Simulation summary

According to r²SCAN+D3(BJ), a two-dimensional (2D) nanosheet of Bi5SbSe2Te7 (Cm, No. 8) (1 layer) has an energy of cleavage of 0.31 J/m2. At the rVV10 level, a sheet of Hf2TaS3Te3 (Cm) (2 layers) shows an energy of cleavage of 0.40 J/m2. According to HSE06+D3, a two-dimensional (2D) nanosheet of Hf3S3Se2Te (R3, No. 146) (2 layers) has an energy of cleavage of 0.25 J/m2. According to r²SCAN+D3(BJ)-ATM, a two-dimensional (2D) nanosheet of Sn4GeSe10 (C2/m, No. 12) (2 layers) has an energy of cleavage of 0.25 J/m2. At the SevenNet-0+D3(BJ) (machine-learned potential) level, a two-dimensional (2D) nanosheet of Tl2O2ClBr (Pmm2, No. 25) (2 layers) shows an energy of cleavage of 0.23 J/m2. At the PET-MAD-S 1.6+D3(BJ) (machine-learned potential) level, a sheet of ScTeI (Pmmn) (3 layers) shows an energy of cleavage of 0.25 J/m2. At the HSE06+D3 level, a two-dimensional (2D) nanosheet of SnPtS2Se2 (Cm, No. 8) (2 layers) shows an energy of cleavage of 0.27 J/m2. According to PET-OMAD-S+D3(BJ) (machine-learned potential), a two-dimensional (2D) nanosheet of KPb2C2O6F (P63/mmc, No. 194) (2 layers) has an energy of cleavage of 0.72 J/m2. According to PET-OMAD-S+D3(BJ) (machine-learned potential), a two-dimensional (2D) nanosheet of AlCl3 (R-3, No. 148) (1 layer) has an energy of cleavage of 0.25 J/m2. According to rVV10, a two-dimensional (2D) nanosheet of Hf3ZrSeTe7 (Cm, No. 8) (2 layers) has an energy of cleavage of 0.42 J/m2. At the r²SCAN+D3(BJ) level, a sheet of InGa2Te2Se (Cm) (1 layer) shows an energy of cleavage of 0.25 J/m2. At the rVV10 level, a sheet of Pt2Se3Te (Pm) (3 layers) shows an energy of cleavage of 0.60 J/m2. According to SevenNet-l3i5+D3(BJ) (machine-learned potential), a two-dimensional (2D) nanosheet of YbOBr (P4/nmm, No. 129) (3 layers) has an energy of cleavage of 0.34 J/m2. At the DFT (LDA) level, a two-dimensional (2D) nanosheet of Ni2SnTe2 (P63/mmc, No. 194) (1 layer) shows an energy of cleavage of 0.63 J/m2. At the HSE06+D3 level, a two-dimensional (2D) nanosheet of beta-As2Te3 (R-3m, No. 166) (2 layers) shows an energy of cleavage of 0.30 J/m2. According to rev-vdW-DF2, a two-dimensional (2D) nanosheet of Zr3S3Se2Te (Cm, No. 8) (1 layer) has an energy of cleavage of 0.31 J/m2. At the vdW-DF3-opt1 level, a two-dimensional (2D) nanosheet of In2PbF4 (I4/mmm, No. 139) (1 layer) shows an energy of cleavage of 0.42 J/m2. At the HSE06+D3 level, a two-dimensional (2D) nanosheet of Ti2PdS6 (P-1, No. 2) (2 layers) shows an energy of cleavage of 0.32 J/m2. According to rVV10, a two-dimensional (2D) nanosheet of Pt2S3Se (Cm, No. 8) (1 layer) has an energy of cleavage of 0.49 J/m2. At the rev-vdW-DF2 level, a two-dimensional (2D) nanosheet of TiCl2 (C2/m, No. 12) (2 layers) shows an energy of cleavage of 0.25 J/m2. At the PET-MAD-S 1.6+D3(BJ) (machine-learned potential) level, a sheet of B2S2O9 (C2) (3 layers) shows an energy of cleavage of 0.22 J/m2. At the rVV10 level, a two-dimensional (2D) nanosheet of HfNbS2Te2 (P2/m, No. 10) (1 layer) shows an energy of cleavage of 0.47 J/m2. At the rVV10 level, a two-dimensional (2D) nanosheet of Hf2VS4Se2 (C2/m, No. 12) (1 layer) shows an energy of cleavage of 0.41 J/m2. At the r²SCAN+rVV10 level, a sheet of WSnS2Te2 (Cm) (1 layer) shows an energy of cleavage of 0.38 J/m2. According to r²SCAN+D3(BJ), a two-dimensional (2D) nanosheet of LaH2I (R-3m, No. 166) (1 layer) has an energy of cleavage of 0.25 J/m2. At the r²SCAN+D3(BJ) level, a two-dimensional (2D) nanosheet of La2SnI2 (P-3m1, No. 164) (3 layers) shows an energy of cleavage of 0.20 J/m2. At the DFT (LDA) level, a two-dimensional (2D) nanosheet of ScSe5 (Cmcm, No. 63) (2 layers) (remark: doubtful) shows an energy of cleavage of 0.17 J/m2. According to HSE06+D3, a two-dimensional (2D) nanosheet of TeSe2 (C2/m, No. 12) (1 layer) has an energy of cleavage of 0.21 J/m2. According to r²SCAN+D3(BJ), a sheet of NbSe5 (Cmcm) (2 layers) has an energy of cleavage of 0.33 J/m2. According to rVV10, a two-dimensional (2D) nanosheet of Hf3TiS4Se4 (Pm, No. 6) (1 layer) has an energy of cleavage of 0.38 J/m2. According to rev-vdW-DF2, a two-dimensional (2D) nanosheet of InSiS3 (P-31m, No. 162) (1 layer) has an energy of cleavage of 0.28 J/m2. At the PET-MAD-S 1.6+D3(BJ) (machine-learned potential) level, a two-dimensional (2D) nanosheet of W2S3Te (C2/m, No. 12) (2 layers) shows an energy of cleavage of 0.47 J/m2.